Q: What does DFT (r2SCAN) give for a Ga atom (bonded to 5 O; 3.15 Å from the defect) at interstitial H (charge -1; as H on metal; nearest metals Ga at 1.7 Å, In at 1.9 Å, Ga at 3.1 Å, Ga at 3.2 Å and In at 3.2 Å) in amorphous In-Ga oxide (In:Ga = 1:2) (remark: such values missed their lab check; a learned potential made the glass; usually not the lowest form at this charge; includes a lasting rearrangement of the glass; the sign means little, as η is near 1)?
A: The quadrupole coupling C_Q of ⁷¹Ga is 7.9 MHz and the field-gradient asymmetry η is 0.99.

Q: What does G0W0@ωB97X-D3(BJ)//ωB97X-D3(BJ) give for gaseous SiCl2(OH)2 (name: dichlorodihydroxysilane)?
A: The binding energy of occupied level 7 (counted from the highest, with levels of like energy grouped) is 14.1 eV, the binding energy of occupied level 8 (counted from the highest, with levels of like energy grouped) is 14.7 eV, the binding energy of occupied level 9 (counted from the highest, with levels of like energy grouped) is 15.4 eV, the binding energy of occupied level 10 (counted from the highest, with levels of like energy grouped) is 16.8 eV and the binding energy of occupied level 11 (counted from the highest, with levels of like energy grouped) is 18.1 eV.

Q: What does HISS give for an ordinary C-O bond near the interface of SiO<sub>2</sub> with 4H-SiC(1-100) (0.4 Å into the amorphous SiO2 from interface 1, total charge 0, reaction: C-O + H2O → C-OH + H-O) (remark: one path at one site in one model; may include a change elsewhere in the stack; more than one step, with one saddle converged; not checked against measurements)?
A: The energy of the transition state relative to the neutral site alone and H2O in the gas is 2.82 eV.

Task: estimate the r2SCAN+rVV10 result for the reaction InMe3 → InMe2* + Me* (dissociative adsorption) on bare Cu2O(111) (calculated in a cell of 1.24 square nanometers) (remark: a more strongly bound state lies off this path; includes a rearrangement of the surface; the gas binds more strongly elsewhere, from where a barrier would be higher; the reference surface relaxed to a lower form; the surface rearranged as it relaxed).
Answer: zero-point correction to the adsorption energy before reaction 0.00 eV

Q: What does r2SCAN ΔSCF on r2SCAN+rVV10 geometries give for a surface Ti atom (bonded to 5 O, and to O of the adsorbate; 1.6 Å below the adsorbate-free surface's top heavy atom; one of 2 alike) beside intact adsorbed Si(nPr)(OMe)3 on hydroxylated anatase TiO<sub>2</sub>(001) slab with 4.7 terminally bound OH per nm² of surface (surface coverage 0.78 nm⁻²) (remark: its lab check passed, but had no case like this; the real surface's full reconstruction is left out; less sure for a transition metal in a compound)?
A: The initial-state part of the Ti 2p3/2 shift (relative to the substrate's own line) is -0.21 eV.

Task: estimate the rev-vdW-DF2 result for the band of the Hf-O stretch of O bonded to Hf and two Zn (mixed with the symmetric Zn-O stretch of O bonded to Hf and two Zn; one mode per cell) at the reacting site before the step O-H* + O-HfCl3* → (O)2HfCl2* + HCl (earlier: HfCl4 binds at O-H and loses Cl as HCl) on InGaZnO<sub>4</sub> (amorphous, surface OH: 6.9 nm⁻²) (cell covering 1.2 square nanometres) (remark: one small patch, and a learned potential made the glass).
Answer: mean length of the stretching bonds 1.935 Å

Q: What does harmonic transition-state theory on RPBE//rev-vdW-DF2 give for the reaction CH<sub>3</sub>CH<sub>2</sub>OH* → CH<sub>3</sub>CHOH* + H* on Mo(110) with 1.1 toluene per nm² preadsorbed (1.75 nm² of surface per periodic cell) (remark: any barrier to entering the layer is left out)?
A: The log10 of the reaction probability per collision from the gas (300 °C, if the layer doesn't block it) is -9.9.

Q: What does r2SCAN with half a core hole give for an O atom (neighbours Ga at 1.77 Å (which has 4 O), Ga at 1.82 Å (3 O); 2.96 Å from the defect) at an O vacancy (charge 0; the missing O was bonded to 3 Ga; nearest metals Ga at 1.5 Å, Ga at 1.5 Å, Ga at 3.4 Å, Ga at 3.7 Å and Ga at 3.7 Å) in amorphous InGaO_x (In/Ga = 1/5) (spectrum broadened by 1 eV, photon energies calibrated using the experimental ZnO peak) (remark: such values missed their lab check; a learned potential made the glass; includes a lasting rearrangement of the glass)?
A: The onset of the O K-edge absorption (where the cross-section reaches 0.25 Mb) is 531.31 eV, the centroid of the O K-edge absorption (over 528 to 548 eV) is 539.18 eV, the peak energy of the O K-edge absorption (1st of 5 peaks) is 532.8 eV, the peak energy of the O K-edge absorption (2nd of 5 peaks) is 534.8 eV, the peak energy of the O K-edge absorption (3rd of 5 peaks) is 538.1 eV and the peak energy of the O K-edge absorption (4th of 5 peaks) is 541.1 eV.

Task: estimate the DFT (r2SCAN) result for an O atom (bonded to 3 In; 3.54 Å from the defect) at an O vacancy holding one H (charge -1; as H on metal; the missing O was bonded to 3 In and 1 Ga; nearest metals Ga at 1.7 Å, In at 1.9 Å, In at 2.4 Å, In at 2.5 Å and In at 3.6 Å) in amorphous InGaO_x (In/Ga = 3/1) (remark: such values missed their lab check; a learned potential made the glass; it may ionize in a larger cell; metals trap two of the electrons, and in HSE06 such forms are almost never as stable as charge +1).
Answer: quadrupole coupling C_Q of ¹⁷O 5.61 MHz and field-gradient asymmetry η 0.53

Q: What does r2SCAN+rVV10//rev-vdW-DF2 give for SiCl4 adsorbed on Si-terminated tetragonal MoSi2(112) precovered with 2.4 (CH3)3CN per nm² (1.65 nm² cell) (remark: the same calculation in rev-vdW-DF2 missed its lab check on clean surfaces; the clean surface's cell may differ in width)?
A: The change in adsorption energy from the clean surface (positive if weaker) is 0.01 eV.

Task: estimate the HSE06 on r2SCAN geometries result for a knocked-on carbon atom in cubic silicon carbide (F-43m) (primary knock-on atom with 4 bonds to Si, given 35.7 eV of kinetic energy along [-0.2 -1 -0.57], 29° from head-on with a bonded neighbor, aimed 0.9 Å wide of the Si atom 1.6 Å ahead, one 184-atom simulation at 0 K) (remark: not checked against measurements).
Answer: energy stored in the relaxed damage 6.32 eV

Q: What does RPBE give for cubic cobalt (Fm-3m) (tensile loading in the [100] direction, uniaxial stress state) (remark: not checked against measurements; in PBEsol an instability sets in before the peak)?
A: The engineering tensile strain at the peak stress is 40 %.

Task: estimate the DFT (r2SCAN) result for an O vacancy near the interface of HfO2/SiO2 on Si(001) (model 2) (1.6 Å into the amorphous SiO2 from interface 3, the second interface of SiO2 with HfO2, at a site bonded to 1 Hf + 2 Si) (remark: one site in one model; one charge is only metastable; the same calculation in HSE06 missed its lab check).
Answer: transition level above valence band of Si (+1/0) -1.96 eV

Q: What does optB86b-vdW on r2SCAN geometries give for Bi on C's site in V2AlC (P63/mmc) (remark: not checked against measurements)?
A: The solution energy (against bulk Bi and diamond) is 10.08 eV.

Q: What does LAK on r2SCAN geometries give for CdTe (F-43m) with Li on 6.25% of the Cd sites (9.0×10²⁰ cm⁻³) (periodic array of neutral dopants, at the undoped r2SCAN+rVV10 lattice, no spin-orbit coupling) (remark: the same calculation in HSE06 missed its lab check)?
A: The calculated change in the band gap on doping (between the host-like band edges) is 0.127 eV.

Task: estimate the DFT (r2SCAN) result for a Ga atom (neighbours O at 1.87, 1.89 and 1.90 Å; nearest metal Zn at 2.77 Å; 1.71 Å from the defect) with the most spin in its sphere at an O vacancy holding one H (charge 0; as H on metal; the missing O was bonded to 2 Ga and 1 Zn; nearest metals Ga at 1.7 Å, Ga at 2.0 Å, Zn at 2.1 Å, Zn at 2.5 Å and Zn at 3.4 Å) in amorphous GaZnO_x (Ga/Zn = 1/2) (remark: a learned potential made the glass; this form is never the stable one in HSE06).
Answer: net s spin on the atom (in its PAW sphere) 0.108 electrons, net p spin on the atom (in its PAW sphere) 0.098 electrons and net d spin on the atom (in its PAW sphere) 0.006 electrons